| Crystal | Case | Functional | Remark | ΔH_rxn(298 K) [eV] |
|---|---|---|---|---|
| formation of solid TiSi2 from TiI4(g) and 3 SiH3CH3(g) with release of SiI4(g), 3 H2(g) and 3 CH4(g) | - | ωB97M-V with measured sublimation enthalpies and rev-vdW-DF2's formation energy of the solid | this method missed its lab check | -1.96 |
| WCl5(g) + (9/2) SiH4(g) = WSi2(s) + (5/2) SiCl2(g) + 9 H2(g) | - | CCSD(T) with measured sublimation enthalpies and rev-vdW-DF2's formation energy of the solid | - | -1.73 |
| the reaction Ni(dmap)2(g) + 2 SiH4(g) → Ni(s) + 2 SiH3OCH(CH2N(CH3)2)(CH3)(g) + H2(g) | dmap: 1-dimethylamino-2-propoxide | ωB97M-V with measured sublimation enthalpies | this method missed its lab check | -2.42 |
| reaction Ru(EtCp)(dmpd)(g) + 29/2 O2(g) → Ru(s) + 14 CO2(g) + 9 H2(g) + H2O(g) | dmpd: 2,4-dimethylpentadienyl | ωB97M-V with measured sublimation enthalpies | this method missed its lab check | -59.59 |
| reaction Co(iPr-amd)2(g) + 2 SiH2Cl2(g) → CoSi2(s) + 2 CH3CH(CH3)NCCH2(g) + 2 CH3CN(g) + C2H4(g) + 3 H2(g) + 4 HCl(g) | iPr-amd: N,N'-diisopropylacetamidinate | ωB97M-V with measured sublimation enthalpies and rev-vdW-DF2's formation energy of the solid | this method missed its lab check | 7.47 |
| reaction 1/2 [RhCl(CO)2]2(g) + 1/4 [AlH(CH3)2]2(g) → Rh(s) + 1/2 Al(CH3)Cl2(g) + 2 CO(g) + 1/2 CH4(g) | - | ωB97M(2) with measured sublimation enthalpies | the same calculation in ωB97M-V missed its lab check | -0.11 |
| reaction Ru(C6H6)(chd)(g) + Al(CH3)3(g) → RuAl(s) + 37/18 C6H6(g) + 8/3 CH4(g) | chd: 1,3-cyclohexadiene | ωB97M(2) with measured sublimation enthalpies and rev-vdW-DF2's formation energy of the solid | the same calculation in ωB97M-V missed its lab check | -3.13 |
| reaction WOF4(g) + SiH(CH3)3(g) → W(s) + SiF4(g) + CO(g) + H2(g) + 2 CH4(g) | - | CCSD(T) with measured sublimation enthalpies | - | -2.37 |
| reaction 3 Ni(dmap)2(g) + 1/2 [AlCl3]2(g) + 3/2 H2(g) → Ni3Al(s) + 3 Hdmap(g) + 3 CH3N(CH3)CH2C(CH3)O(g) + 3 HCl(g) | Hdmap: 1-dimethylamino-2-propanol, dmap: 1-dimethylamino-2-propoxide | ωB97M(2) with measured sublimation enthalpies and rev-vdW-DF2's formation energy of the solid | the same calculation in ωB97M-V missed its lab check | 4.66 |
| reaction 1/2 [ScI3]2(g) + 4 SiHCl3(g) → ScSi(s) + 3 SiCl3I(g) + 1/2 H2(g) + 3 HCl(g) | - | CCSD(T) with measured sublimation enthalpies and rev-vdW-DF2's formation energy of the solid | - | 3.79 |
| reaction 4/3 Al(CH3CH(CH2)CH3)3(g) + 1/2 [RhCl(CO)2]2(g) → RhAl(s) + 1/3 AlCl3(g) + 4 CH3C(CH2)CH3(g) + 2 CO(g) + 2 H2(g) | - | ωB97M-V with measured sublimation enthalpies and rev-vdW-DF2's formation energy of the solid | this method missed its lab check | 0.17 |
| reaction Cu(hfac)(vtms)(g) + 8 O3(g) + 5/2 H2(g) → Cu(s) + vtms(g) + 5 CO2(g) + 8 O2(g) + 6 HF(g) | hfac: hexafluoroacetylacetonate, vtms: vinyltrimethylsilane, SiC5H12 | ωB97M(2) with measured sublimation enthalpies | the same calculation in ωB97M-V missed its lab check | -34.83 |